Calculated properties

When a surface Hf atom (bonded to 6 O, and to N of the adsorbate; 0.9 Å below the adsorbate-free surface's top heavy atom) beside reacted SiH2(NHtBu)2 (split into C4H12NSi (on Hf and O) and C4H10N (on Hf)) on clean m-HfO₂(1̄11) (adsorbate coverage of 0.76 per nm²) is calculated with PBEsol ΔSCF on r2SCAN+rVV10 geometries (remark: its lab check passed, but had no case like this; other products may be lower; less sure for a transition metal in a compound), the core-level Hf 4f7/2 binding-energy shift (relative to the substrate's own line) is 0.25 eV.